amorphous In-Zn mixed oxide with a molar In-to-Zn ratio of 1:5, O atom (bonded to 1 In and 2 Zn; 3.05 Å from the defect) at interstitial H (charge -1; as a hydroxyl; nearest metals Zn at 2.3 Å, Zn at 2.5 Å, Zn at 2.5 Å, Zn at 2.5 Å and In at 2.8 Å); HSE06 on r2SCAN geometries (remark: such values missed their lab check; a learned potential made the glass; it may ionize in a larger cell; metals trap two of the electrons, and in HSE06 such forms are almost never as stable as charge +1; includes a lasting rearrangement of the glass); quadrupole coupling C_Q of ¹⁷O 3.68 MHz
Ga2O3 (amorphous), O atom (bonded to 3 Ga at 1.84 to 2.00 Å) (the lower in coupling of 2 such), pristine structure from quench run 8; r2SCAN with semicore states (remark: such values missed their lab check; a learned potential made the glass; the sign means little, as η is near 1); quadrupole coupling C_Q of ¹⁷O 5.28 MHz